Computed values

Calculations on a 2D slab of Hf<sub>2</sub>S<sub>2</sub>Se<sub>4</sub>Zr [C2/m, no. 12] (1 layer thick) with r²SCAN+D3(BJ) yield a conduction band minimum below the vacuum level of 5.07 eV.